HSE06 predicts that Ti<sub>Hf</sub>–In<sub>Hf</sub> in monoclinic HfO<sub>2</sub> (space group No. 14) (charge 0, spin 1/2, about C1 symmetry, nucleus: In with 7 O at 2.10 to 2.40 Å, part of the defect, 2.34 Å from the atom with the most spin) (remark: a lower, rearranged state exists; the isotropic part lacks core polarization) has an isotropic hyperfine coupling constant a<sub>iso</sub> for ¹¹⁵In of -36.3 MHz and a ¹¹⁵In dipolar hyperfine coupling T (A∥ = A<sub>iso</sub> + 2T) of -0.95 MHz.
r²SCAN+rVV10 gives the reaction Mg-O-H* + ZrCl4 → Mg-O-ZrCl3* + HCl (next cycle's ligand exchange; following O-H* + MgCp2 → O-Mg(C5H5)* + CpH and then O-Mg(C5H5)* + H2O → O-Mg(OH)* + CpH; the grafted Mg is bonded to two O and one OH of the surface) on α-cristobalite SiO2(101) with 4.9 single silanols per nm² (1.63 nm² cell) (remark: the reference surface relaxed to a lower form; the starting fragment isn't quite the equation's; the surface rearranged as it relaxed) a product bond length r(Zr–O) for the newly formed bond of 1.85 Å.
r²SCAN on HSE06 geometries predicts that Zr<sub>Al</sub>–Zn<sub>Al</sub> in α-Al<sub>2</sub>O<sub>3</sub> (charge +1, spin 1/2, about C1 symmetry, nucleus: Zn with 5 O at 1.88 to 2.23 Å, part of the defect, 2.41 Å from the atom with the most spin) has a ⁶⁷Zn electric quadrupole coupling e²qQ/h of 32.4 MHz and a spin density integrated over the atom's Voronoi cell of 0.041 electrons.
r2SCAN gives Au substituting for Hf in amorphous Hf<sub>41</sub>Si<sub>11</sub>N<sub>48</sub> (averaged over the different sites) (remark: not checked against measurements; a learned potential made the glass; some hops differ from the host atom's; sites were chosen for an easy hop of the host's atom) a solute–vacancy binding energy for an adjacent Hf vacancy (positive = attraction) of -0.54 eV.